Computed values

According to HSE, the yttrium-zirconium pair (Y_Hf–Zr_Hf) in HfO2 (hafnium dioxide) [Pca21, orthorhombic] (charge 0, spin 1/2, about C1 symmetry, nucleus: Hf with 7 O at 2.02 to 2.22 Å, 2.2 Å from the atom with the most spin) (remark: the electron may be partly the host's own; the isotropic part lacks core polarization) has a smallest-magnitude principal value of the ¹⁷⁷Hf hyperfine tensor of -20.9 MHz, a ¹⁷⁷Hf A-tensor eigenvalue of intermediate magnitude of -22.3 MHz and a largest-magnitude principal value of the ¹⁷⁷Hf hyperfine tensor of -24.0 MHz.